First-principles data

r2SCAN + spin-orbit coupling gives MoMnPt$_{2}$ in P4/mmm a magnetic anisotropy constant K of -1.39 MJ/m³ and a MAE of -0.52 meV per magnetic atom.
r2SCAN + spin-orbit coupling predicts that ZrCo$_{2}$Zn in Fm$\bar{3}$m has a magnetic anisotropy constant K of -0.48 MJ/m³ and a MAE of -0.083 meV per magnetic atom.
r2SCAN + spin-orbit coupling gives thortveitite-type Mn$_{2}$As$_{2}$O$_{7}$ a magnetic anisotropy constant K of 0.036 MJ/m³ and a MAE of 0.016 meV per magnetic atom.
r2SCAN + spin-orbit coupling gives MnTeSe$_{4}$ in C2/m a magnetic anisotropy constant K of 0.65 MJ/m³, a MAE of 0.59 meV per magnetic atom, a magnetic anisotropy field H$_{K}$ of 6.7 T, a dimensionless magnetic hardness (κ) of 3.72 and a theoretical maximum energy product of 12 kJ/m³.
r2SCAN + spin-orbit coupling predicts that Co$_{3}$Pd$_{3}$Pt$_{2}$ in Cmmm has a magnetic anisotropy constant K of 1.87 MJ/m³, a MAE of 0.43 meV per magnetic atom, a magnetic anisotropy field H$_{K}$ of 5.6 T, a dimensionless magnetic hardness (κ) of 1.82 and a theoretical maximum energy product of 141 kJ/m³.
r2SCAN + spin-orbit coupling gives Cs3Rh2O4 in Cmcm a magnetic anisotropy constant K of 0.44 MJ/m³ and a MAE of 0.26 meV per magnetic atom.
r2SCAN + spin-orbit coupling predicts that Mn$_{8}$Co in I4/mmm has a magnetic anisotropy constant K of 0.096 MJ/m³ and a MAE of 0.0084 meV per magnetic atom.
r2SCAN + spin-orbit coupling gives CoCr4Te8 in P-3m1 a magnetic anisotropy constant K of 0.98 MJ/m³, a MAE of 0.40 meV per magnetic atom, a magnetic anisotropy field H$_{K}$ of 5.9 T, a dimensionless magnetic hardness (κ) of 2.68 and a theoretical maximum energy product of 34 kJ/m³.